At the r²SCAN+rVV10 level, a tetragonal P4mm KNbO$_{3}$(001) ferroelectric capacitor with Fe(001) electrodes under short-circuit boundary conditions (17 cation layers, NbO$_{2}$-terminated, bcc Fe strained to match the film, abrupt interfaces, single domain) (remark: not checked against measurements; carriers spilled into the film in r2SCAN+rVV10, so barriers and fields reflect a pinned band edge, not the interface) shows an out-of-plane polarization of the mid-film structure, evaluated at zero field of 22.9 μC/cm2.
At the DFT-r2SCAN level, cleavage along the (210) plane of cubic strontium monoxide (SrO) (space group Fm-3m, cubic) (separated between two adjacent mixed Sr–O layers, originally 1.15 Å apart) (remark: on a k-mesh that may miss the band edges) shows a calculated band-gap energy at an unrelaxed cleavage opening of 1.4 Å of 3.11 eV, a calculated band-gap energy at an unrelaxed cleavage opening of 1.9 Å of 2.72 eV, a calculated band-gap energy at an unrelaxed cleavage opening of 2.6 Å of 2.38 eV and a calculated band-gap energy at an unrelaxed cleavage opening of 3.6 Å of 2.20 eV.
At the ωB97M-V/SMD//B3LYP-D4 level, the aqueous cleavage of the Ge-Si bond of GeH2(SiH3)-SiH3 (a cluster model of SiGe) by HF2⁻ (2 further explicit waters, etchant at 1 mol/L, direct path with no adduct) (remark: this method missed its lab check; the change with temperature is unreliable; ωB97M-V's barriers for Ge and SiGe are far above those from measured etch rates) shows a Δ‡G at 80 °C (greatest increase from the reactants or any preceding local minimum) of 163.5 kJ/mol and a log10(k$_{Eyring}$/s⁻¹) per bond at 80 °C with 1 mol/L etchant of -11.3.
According to G0W0@ωB97X-D3(BJ)//ωB97X-D3(BJ), gaseous RhO (name: rhodium monoxide) (remark: not checked against measurements) has a binding energy of occupied level 1 counted down from the HOMO, degenerate levels counted once of 8.5 eV, a binding energy of occupied level 2 counted down from the HOMO, degenerate levels counted once of 8.7 eV, a binding energy of occupied level 3 counted down from the HOMO, degenerate levels counted once of 9.4 eV, a binding energy of occupied level 4 counted down from the HOMO, degenerate levels counted once of 10.0 eV, a binding energy of occupied level 5 counted down from the HOMO, degenerate levels counted once of 11.3 eV and a binding energy of occupied level 6 counted down from the HOMO, degenerate levels counted once of 12.5 eV.
According to DFT-r2SCAN, F diffusing interstitially in hexagonal niobium(III) nitride (NbN) (space group P-6m2, hexagonal) (remark: not checked against measurements) has a diffusion barrier along [001] without ZPE correction of 3.11 eV and an energy barrier to diffusion along [001] with zero-point correction of 3.07 eV.
According to r²SCAN+rVV10, the band of the Hf-N stretch of N bonded to two C and Hf (one mode per cell) at the reacting site before the step N-Hf(NH2)(NEtMe)2* + NH3 → N-Hf(NH2)2(NEtMe)* + HNEtMe (earlier: Hf(NEtMe)4 binds at N-H and loses NEtMe as HNEtMe, then NH3 replaces the grafted group's NEtMe with NH2, releasing HNEtMe) on β-Si$_{3}$N$_{4}$(0001) functionalized with NH$_{2}$ at 6.0/nm² and NH at 6.0/nm² (A$_{cell}$ = 1.5 nm²) (remark: less sure, as it couples to atoms that were held) has a contrib. of named motion to band of 27 %.
At the PBEsol on HSE06 geometries level, Ni$_\text{Al}$ in alpha-aluminum(III) oxide (charge 0, spin 1/2, about C1 symmetry, nucleus: Ni with 6 O at 1.87 to 2.01 Å, part of the defect and with the most spin) (remark: transition-metal guests' couplings missed their lab check; the orbital term is left out, and may be large) shows a b(⁶¹Ni) (A∥ = a$_{iso}$ + 2b) of 69.4 MHz.
At the DFT-r2SCAN level, the F$_\text{i}$-Sn$_\text{Ge}$ associate in diamond-cubic germanium (space group Fd-3m, cubic) (at the measured lattice, charge +1, C1 but nearly Cs symmetry, local vibrational mode: the highest of 2, an asymmetric Ge-F-Sn stretch) shows a fraction of the mode's kinetic energy localized on the defect's F atom of 0.92, a kinetic energy distribution (KED) fraction for one germanium atom 1.89 Å from the defect's fluorine of 0.06 and an angular deviation from ⟨111⟩ of the motion of the fluorine atom in the defect of 4 °.